According to DFT (r2SCAN), the (011) surface plane of LiBiSiO₄ (space group Pnma, no. 62) has a surface energy σ of 0.52 J/m^2. According to DFT (r2SCAN), the (100) surface plane of Ca₃CuAg (space group P2₁/m, no. 11) has a surface energy σ of 0.59 J/m^2. According to DFT (r2SCAN), the (210) surface plane of B2 MnRh has a surface energy σ of 2.17 J/m^2. At the DFT (r2SCAN) level, the (130) surface plane of SrCaMgP₂ (space group Cmc2₁, no. 36) shows a surface energy σ of 0.82 J/m^2. At the DFT (r2SCAN) level, the (31-1) surface of Zr2RhGe2 (space group C2/m) shows a surface energy σ of 1.70 J/m^2. According to DFT (r2SCAN), the (10-17) surface plane of Fe₃CoGa (space group R-3m, no. 166) has a surface energy σ of 2.24 J/m^2. At the r2SCAN+rVV10 level, the (311) surface plane of BiTe₂ (space group C2/m, no. 12) shows a surface energy σ of 0.38 J/m^2. According to DFT (r2SCAN), the (21-30) surface of HoMgNi (space group P-62m) (no spin) has a surface energy σ of 1.21 J/m^2. According to DFT-PBEsol, the (110) surface of ThGe2 (space group Cmmm) has a surface energy σ of 1.15 J/m^2. According to r2SCAN+rVV10, the (101) surface plane of Ag₂CdSnTe₄ (space group I-4, no. 82) has a surface energy σ of 0.38 J/m^2. According to r2SCAN+rVV10, the (110) surface plane of Sc₂RhGa (space group P4/mmm, no. 123) has a surface energy σ of 1.63 J/m^2. According to DFT (r2SCAN), the (210) surface of Sc2SbS (space group Pnma) has a surface energy σ of 0.97 J/m^2. According to DFT (r2SCAN), the (0001) surface plane of RbP₃O₈ (space group P-3, no. 147) has a surface energy σ of 0.38 J/m^2. At the DFT (r2SCAN) level, the (211) surface of CsCl-type LaCd (space group Pm-3m) shows a surface energy σ of 0.89 J/m^2. According to r2SCAN+rVV10, the (111) surface plane of ScHfRu₂ (space group Fm-3m, no. 225) has a surface energy σ of 2.86 J/m^2. According to r2SCAN+rVV10, the (10-10) surface plane of ZrTiTe₃ (space group P-31c, no. 163) has a surface energy σ of 0.79 J/m^2.